Zn₂Hg₅Te₇ in F222, No. 22 / DFT-r2SCAN / computed gap between filled and empty levels: 0.000 eV